We ran r2SCAN+rVV10 on the reaction Ru(EtCp)2 → C14H17Ru* + H* (by C-H scission, on the surface's metal atoms; Ru(EtCp)2 = bis(ethylcyclopentadienyl)ruthenium) at a full inhibitor layer of hexamethyldisilazane (bound by SiMe3(NHSiMe3) → Si2C6H18N* + ½ H2; 1.7 per nm²) on bare TiN(100) (1.78 nm² cell) (remark: its electronic state is in doubt) and found that its Bader charge of the reacting Ti atom at the transition state is 1.87 e, its Bader charge of the reacting C atom at the transition state is -0.35 e and its Bader charge of the reacting H atom at the transition state is -0.21 e.